Within DFT-LDA, a neutral Al vacancy in Ga3AlP2Sb2 (space group Cmm2) (32-atom cell, from the pure elements) is found to have a formation energy E_f of 2.57 eV. Within HSE, the neutral O interstitial (Oᵢ) in Mo₃TaSe₄Te₄ (space group Cm) (24-atom cell, from the pure elements) (remark: doubtful: it includes the strain energy of another functional's geometry) is found to have a formation energy E_f of -0.91 eV. Within PET-OMat-S (machine-learned potential), the neutral Ti vacancy (V_Ti) (site 1 of 2) in Ti₃Zr₂N₅ (space group Immm) (50-atom cell, from the pure elements) is found to have a formation energy E_f of 2.46 eV. A neutral Ge antisite on the In site (Ge_In) in NiInGe (space group F-43m) (24-atom cell, from the pure elements) was studied in r²SCAN, where its formation energy E_f equals 0.02 eV. Within HSE, the neutral O interstitial (Oᵢ) in Au₈Ni₄Ba (space group I4/mmm) (26-atom cell, from the pure elements) (remark: doubtful: it includes the strain energy of another functional's geometry) is found to have a formation energy E_f of 0.46 eV. Within r2SCAN+rVV10, the neutral Ru vacancy (V_Ru) (site 3 of 3) in Ru₅CrSi₄ (space group P4/mmm) (40-atom cell, from the pure elements) (remark: not the ground state; doubtful: it includes the strain energy of another functional's geometry) is found to have a formation energy E_f of 2.64 eV. A neutral Ga antisite on the Au site (Ga_Au) (site 2 of 3) in GaZn₃Au₄Sr₂ (space group P-4m2) (30-atom cell, from the pure elements) was studied in GGA-PBEsol, where its formation energy E_f equals 0.31 eV. Within GGA-PBEsol, a neutral Y antisite on the Bi site (Y_Bi) in Bi₂AuY (space group P4/mmm) (32-atom cell, from the pure elements) is found to have a formation energy E_f of -1.35 eV.